r²SCAN+rVV10 predicts that Pt incorporated on the Bi sublattice in rhombohedral bismuth telluride has a r_min(Pt–Te), charge state q = +1 of 2.72 angstrom, a Pt displacement from the ideal lattice site, charge state +1 of 0.33 angstrom, a r_min(Pt–Te), charge state q = 0 of 2.71 angstrom, a Pt displacement from the ideal lattice site, charge state 0 of 0.27 angstrom, a r_min(Pt–Te), charge state q = -1 of 2.68 angstrom and a Pt displacement from the ideal lattice site, charge state -1 of 0.23 angstrom. optB86b-vdW gives a bilayer of GaSe-type In2SeTe (Se-In-In-Te from the bottom) on GaSe-type In2SeTe (Te-In-In-Se from the bottom) midway between AbbA BccB and AbbA CaaC stacking (anion positions in capital letters, lowest atomic plane first) (remark: not checked against measurements; sensitive to the choice of valence shells) a ΔE_stack w.r.t. AbbA BccB of 26.33 meV per unit cell and a vertical distance between the nearest atomic planes of adjacent layers of 3.091 angstrom. hybrid DFT (HSE06) gives interstitial O near the interface of orthorhombic HfO2(100) on amorphous SiO2 (0.1 Å into the orthorhombic HfO2 from interface 1, bonded to 1 Hf + 1 O at charge +1, bonded to 1 Hf + 1 Si at charge -2) (remark: one site in one model) a net spin moment of the cell at charge -1 of 1 μB, a length of the shortest bond formed by the O atom, with Si, charge state -1 of 1.777 angstrom, an intrinsic atomic orbital (IAO) partial charge of O in charge state -1 of -0.51 e and a Hirshfeld spin population of the most spin-polarized atom, O, charge state -1 of 0.79 μB. harmonic transition-state theory on r²SCAN+rVV10//rev-vdW-DF2 gives the reaction Rh(MeCp)(chd)* → Rh(cyclo[C(CH2)CHCHCHCH])(chd)* + H* on Rh(111) precovered with 7.6 CO per nm² (1.57 nm² cell, chd: 1,3-cyclohexadiene) (remark: the same calculation in rev-vdW-DF2 missed its lab check on clean surfaces' barriers; the slab's lower magnetic state isn't used; may be too fast, as any rise to the separated fragments isn't counted) a log₁₀ of the forward rate constant kf (s⁻¹) at 200 °C of 10.7, a log₁₀ of the forward rate constant kf (s⁻¹) at 300 °C of 11.1 and a log₁₀ of the forward rate constant kf (s⁻¹) at 400 °C of 11.3. RPBE on r²SCAN geometries gives a primary N recoil in silicon nitride (Si3N4) (β-Si3N4-type, C3-axis site, 3 Si neighbours, 182-atom cell, 0 K, knock-on launched along four-index [-0.96 1 -0.04 0.97], 15° off the nearest bond, miss distance 0.5 Å to the Si atom 1.7 Å ahead, single run at 42.8 eV recoil energy) (remark: not checked against measurements) a highest potential energy of any trajectory frame, referenced to the ideal crystal of 32.42 eV. HSE06 (partly with r²SCAN force constants) + T-matrix and Boltzmann transport predicts that P incorporated on the Zn sublattice in zinc-blende ZnSe (F-43m) (charge state +1, free-carrier scattering neglected, defect concentration 1 × 10²⁰ cm⁻³) (remark: the same calculation in r2SCAN missed its lab check on dopants that give free carriers; the defect's scattering is probably a little low; from a small supercell, whose images affect the defect strongly; rough, as an atom is too loosely held to be harmonic) has a lattice thermal conductivity at 300 K with defect scattering from force-constant changes only of 7.16 W m⁻¹ K⁻¹. ωB97X-D3(BJ) gives the transition state for the gas-phase protolysis reaction Ta(CH3O)2Cl3 + CH3OH → Ta(CH3O)3Cl2 + HCl (on the singlet potential energy surface) an incipient H–Cl bond distance of 1.37 angstrom and a Mayer bond order of the forming H-Cl bond of 0.76. HSE06 on r²SCAN geometries gives a Ga atom (bonded to 4 O; 3.70 Å from the defect) at interstitial H (charge -1; as H on metal; nearest metals In at 1.8 Å, In at 2.7 Å, Zn at 2.8 Å, Zn at 2.9 Å and Zn at 3.5 Å) in amorphous In-Ga-Zn-O (In:Ga:Zn = 2:1:1) (remark: such values missed their lab check; a learned potential made the glass; usually not the lowest form at this charge; the sign means little, as η is near 1) a C_Q (e²qQ/h) of ⁷¹Ga of -10.6 MHz.